Calculated properties

Fe2MnNi (Fm-3m), on the lattice of Fe2MnPt | revTPSS | total magnetic moment per atom: 2.45 μB per atom
LaScRu2O6 (R3) | LDA | total magnetic moment per atom: 0.14 μB per atom
titanium vanadium oxide (TiVO$_{3}$) (R3c) | r²SCAN | total magnetic moment per atom: 0.00 μB per atom
intermetallic CePt$_{2}$Zn$_{3}$ (P6/mmm), (0001) plane strained biaxially by -1% | PBEsol+SOC | total magnetic moment per atom: 0.02 μB per atom
strontium europium aluminum germanide (SrEu$_{2}$Al$_{6}$Ge$_{6}$) (P$\bar{3}$1m) | GGA-PBEsol | total magnetic moment per atom: 0.92 μB per atom
Sr2NiWO6 (I4/m), -2% uniaxial strain along [001] | mBJ | total magnetic moment per atom: 0.20 μB per atom
intermetallic Co$_{4}$Pt$_{5}$Zn (P4/mmm) | GGA-PBEsol | total magnetic moment per atom: 0.88 μB per atom
cesium scandium manganese iodide (CsScMnI$_{6}$) (P312), (0001) plane strained biaxially by +1.5% | WC | total magnetic moment per atom: 0.56 μB per atom
Hf2FeIr3 (Cmmm), +1.5% uniaxial strain along [001], other dimensions held | r²SCAN | total magnetic moment per atom: 0.42 μB per atom
CdCo$_{2}$AsP (I4mm) | GGA-PBEsol | total magnetic moment per atom: 0.09 μB per atom
Co4Ni3Cu (P2/m), +2% uniaxial strain along [010], other dimensions held | GGA-PBEsol | total magnetic moment per atom: 1.05 μB per atom
titanium niobium molybdenum selenide (Ti$_{2}$NbMoSe$_{8}$) (Cm), (100) biaxial strain, ε$_{∥}$ = +1.5%, ε$_{⊥}$ = 0 | r²SCAN+rVV10 | total magnetic moment per atom: 0.22 μB per atom
chromium silver oxide (Cr$_{3}$AgO$_{8}$) (C2/m) | HSE | total magnetic moment per atom: 0.25 μB per atom
silver cobalt rhodium fluoride (AgCoRhF$_{6}$) (P312) | LDA | total magnetic moment per atom: 0.33 μB per atom
VMo$_{2}$Se$_{2}$Te$_{4}$ (P3m1) | SCAN+rVV10 | total magnetic moment per atom: 0.12 μB per atom
AlB2-type MnB2 (P6/mmm), +3.38% shear strain between [1-100] and [0001] | LDA | total magnetic moment per atom: 0.00 μB per atom [measured: unstrained MnB2 (P6/mmm): saturation moment per atom 0.19 μB (per Mn atom, corrected for Mn3B4 impurity)]